Computed values

| Compound | Symmetry | System | Theory | Theoretical widest gap near the Fermi level [eV] | Theoretical gap between filled and empty levels [eV] | Net spin moment of the cell [μB] | Largest spin moment on one atom [μB] | observed |
|---|---|---|---|---|---|---|---|---|
| MgSiO3 | C2/m | N substituting for O (site 2 of 3), 1 in 18 | HSE06@PBE | 3.248 | 2.541 | 1 | 0.271 | undoped MgSiO3 (enstatite, Pbca): band gap 8.8 eV (300 K, normal-incidence specular reflectance) |